Crystal; System; Method; Remark; Transition level above valence band of amorphous InGaZn4O7 (+2/-1) [eV]
interstitial N near the interface of amorphous HfO2 on amorphous InGaZn4O7; 0.6 Å into the amorphous HfO2 from interface 2, bonded to 3 O at charge +5, bonded to 1 Hf + 1 In + 1 O + 1 Zn at charge -1; r2SCAN meta-GGA; "one site in one model; one charge is only metastable; includes a wider rearrangement of the stack; the defect moves or rebonds away from this site; not converged with the cell's size; its depth differs with its charge; the same calculation in HSE06 missed its lab check"; 1.50